DFT-HSE06 predicts that O-containing Si_3≡Si dangling-bond site near the nitrided SiO₂/Si(001) interface (1.4 angstroms inside the silicon from interface 1) (remark: one site in one model; the passivant also bonds to other atoms; the defect moves or rebonds away from this site) has a net spin moment (charge state 0) of 1 μB, a length of the O atom's shortest bond, to Si (charge state 0) of 1.633 Å, an intrinsic atomic orbital (IAO) charge of the O atom (charge state 0) of -0.87 e and a largest Hirshfeld spin of one atom, on Si (charge state 0) of 0.55 μB. LAK on r²SCAN geometries gives an O atom (neighbours Ga at 1.86 Å (which has 4 O), Ga at 1.89 Å (5 O), In at 2.10 Å (5 O); 2.72 Å from the defect) at an O vacancy (charge 0; the missing O was bonded to 2 Ga; nearest metals Ga at 1.6 Å, Ga at 1.7 Å, Ga at 2.6 Å, In at 3.3 Å and In at 3.5 Å) in amorphous oxide of In and Ga in the atomic ratio 1:2 (remark: such values missed their lab check; a learned potential made the glass) a quadrupole coupling C_Q of ¹⁷O of 5.12 MHz and a field-gradient asymmetry η of 0.58. ωB97M-V/C-PCM//B3LYP-D4 gives the aqueous cleavage of the Ti-O bond of Ti(OH)3-OTi(OH)3 (a cluster model of TiO2) by acid hydrolysis with H3O⁺ (1 further explicit water, etchant at 1 mol/L, hydrolysis) (remark: this method missed its lab check; the change with temperature is unreliable; the metal has fewer neighbors than in many solids, so may react far more easily than its film; the metal may hold too few waters; with so few waters the barrier may be far off; ωB97M-V's barriers on metals are below measured ones; forms with a further bridge, which can be much lower, were left out) a log10 of the Eyring rate per bond in s⁻¹ (80 °C, 1 mol/L of etchant) of 2.6 and a log10 of the Eyring rate per bond in s⁻¹ (160 °C, 1 mol/L of etchant) of 4.4. rev-vdW-DF2 predicts that the band of the rock of CH3 bonded to O (4 modes per cell) at the reacting site after the step O-Hf(OMe)3* → O-HfH(OMe)2* + H2C=O (earlier: Hf(OMe)4 monomer binds at O-H and loses OMe as MeOH) on α-cristobalite SiO₂(101) surface with 4.9 single silanol groups per nm² (cell area 1.6 nm²) (remark: not checked against measurements; the product may have lower forms) has an infrared intensity (per cell, field normal to the surface) of 1.1 km/mol. optB88-vdW//rev-vdW-DF2 gives the decomposition of surface-bound SiBr₂Cl₂ to surface-bound SiBrCl₂ and Br on Si-terminated ZrSi₂(021) (c < a < b) (remark: not checked against measurements) a reaction energy (each species adsorbed separately) of -1.75 eV. RPBE//r²SCAN+rVV10 predicts that the reaction 1/2 F2(g) → F(surface) on initially bare GaAs(110), after adsorbing 13.3 F per nm² (1.35 nm² cell) (remark: r2SCAN+rVV10 missed its lab check on metals; a rebuilt layer, which a real surface needn't reach) has a mean reaction energy (from zero up to this coverage) of -3.03 eV and a mean reaction energy (from 11.8 per nm² up to this coverage) of -2.95 eV. G0W0 from r²SCAN + r²SCAN relaxation energies gives B on the As site in InAl₃As₄ (space group P4̄3m) (alloy with an ordered atomic arrangement) (remark: not converged with the cell's size; not checked against measurements) a transition level above valence band (-1/-2) of 0.84 eV. rev-vdW-DF2 predicts that boron ad-atom on a single freestanding sheet of 2H-phase MoSe₂ (remark: the same atoms are lower as another defect; not checked against measurements) has a formation energy when neutral (from α-B) of 3.61 eV. PBEsol ΔSCF on r²SCAN geometries predicts that an Al atom (bonded to 8 Ti at 2.63 to 2.84 Å and 1 Nb at 2.65 Å; bonded to the added Nb; 0.3 Å into the electrode from the electrode's outer plane) at Nb on Hf's site (2.2 Å into the monoclinic HfO2(001) from the electrode's outer plane) in a stack of monoclinic-phase HfO₂(001) capacitor with Ti₃AlC(001) electrodes (remark: atoms' shifts narrowly missed their lab check; one small model of the interface; the stack's own moments are left out) has a core-level Al 2p binding energy (from the Fermi level, calibrated to one measured line) of 71.66 eV. DD-r²SCAN gives As on Zn's site in wurtzite ZnO (space group P63mc) (net spin 0 μB at charge +3 and 1 μB at charge +2) (remark: one charge is never the lowest (negative U)) a transition level above valence band (+3/+2) of 2.67 eV and a transition level below conduction band (+3/+2) of 0.68 eV. transition-state theory on RPBE with PBEsol's prefactor gives the Pt monomer at an A step (square microfacet) on Ru(0001) (remark: the same calculation in r2SCAN+rVV10 missed its lab check on barriers) a rate per path of descending the step by a hop (25 °C) of 1100 s⁻¹, a rate per path of descending the step by a hop (100 °C) of 80000 s⁻¹, a rate per path of descending the step by a hop (250 °C) of 1e+07 s⁻¹ and a rate per path of descending the step by a hop (400 °C) of 1.5e+08 s⁻¹. rev-vdW-DF2 predicts that the band of the rock of CH3 bonded to N (mixed with the N-C stretch of CH2 bonded to C and N; the higher in wavenumber of 2 such; 2 modes per cell) at the reacting site after the step Ge-H* + Hf(NEtMe)4 → Ge-Hf(NEtMe)3* + HNEtMe on Ge(100)-(2×1), with one H on each dimer atom (1.3 nm² cell) (remark: the product may have lower forms) has a harmonic wavenumber (intensity-weighted mean) of 1218 cm-1. r²SCAN on HSE06 geometries predicts that Mg on the Ga site paired with Mg on the Ga site in beta-gallium oxide (space group C2/m) (charge +1, spin 3/2, on the Ga site with 6 O at a mean 2.00 Å and the Ga site with 6 O at a mean 2.00 Å, about C1 symmetry, nucleus: Ga with 4 O at 1.80 to 1.91 Å, 1.91 Å from the atom with the most spin) (remark: the isotropic part lacks core polarization; in a test radical the isotropic part was over 25% off the all-electron value) has an isotropic ⁶⁹Ga hyperfine coupling a of -27.6 MHz and an axial ⁶⁹Ga hyperfine coupling b (A∥ = a + 2b) of 0.68 MHz. DFT-r2SCAN predicts that Sc on the Hf site in HZO (space group Pc) (μ_tot(q = +1) = 2 μB, μ_tot(q = 0) = 1 μB) (remark: the same atoms are lower as another defect; one charge would lose its carrier to a band; the host itself traps this carrier about as well; this method missed its lab check) has a transition level above valence band (+1/0) of -0.12 eV and a transition level below conduction band (+1/0) of 4.59 eV. DFT-HSE06 gives Ca on the Mg site in rutile magnesium fluoride (remark: this charge state isn't settled) a distance from the Ca atom to its nearest neighbour, F (charge 0) of 2.16 Å and a displacement of the Ca atom from the lattice site (charge 0) of 0.00 Å. optB86b-vdW on r²SCAN geometries predicts that W on Nb's site in NbB2 (space group P6/mmm) (remark: not checked against measurements) has a solution energy (against bulk W and bulk Nb) of 1.95 eV.